DFT results

formula & space group & case & functional & result \\
\hline
InAl7N8 & Cm & Ni on Al's site, an ordered alloy, on the 2a site with 4 N neighbours at a mean 1.91 Å & r2SCAN meta-GGA & r_min(Ni–N), charge state q = +2 1.85 Å; off-centre displacement of the Ni atom at charge +2 0.01 Å; r_min(Ni–N), charge state q = +1 1.89 Å; off-centre displacement of the Ni atom at charge +1 0.01 Å; r_min(Ni–N), charge state q = 0 1.94 Å; off-centre displacement of the Ni atom at charge 0 0.01 Å \\
monoclinic ordered Ga0.125Al0.875N & Cm, No. 8 & substitutional Ni on the Ga site (Ni_{Ga}), ordered alloy & HSE06 hybrid DFT & r_min(Ni–N), charge state q = -2 2.02 Å; off-centre displacement of the Ni atom at charge -2 0.25 Å \\
YAl3N4 & Cm & Ni on Al's site, an ordered alloy, on the 2a site with 4 N neighbours at a mean 1.96 Å & HSE06 hybrid DFT & r_min(Ni–N), charge state q = +4 1.92 Å; off-centre displacement of the Ni atom at charge +4 1.16 Å; r_min(Ni–N), charge state q = +3 1.75 Å; off-centre displacement of the Ni atom at charge +3 0.53 Å; r_min(Ni–N), charge state q = 0 1.93 Å; off-centre displacement of the Ni atom at charge 0 0.02 Å \\